First-principles data

We ran r2SCAN+rVV10 on amorphous As16Te58Se26 (remark: a learned potential made the glass; this method failed its lab check; its conductivities tend to be low) and found that its κAF at 600 K is 0.138 W/mK.
When a-Si0.68B0.17La0.15O1.84 is calculated with r2SCAN+rVV10 (remark: a learned potential made the glass; this method failed its lab check; its conductivities tend to be low), the κAF at 100 K is 0.362 W/mK, the κAF at 150 K is 0.485 W/mK, the κAF at 200 K is 0.571 W/mK, the κAF at 250 K is 0.635 W/mK, the κAF at 400 K is 0.751 W/mK and the κAF at 500 K is 0.795 W/mK.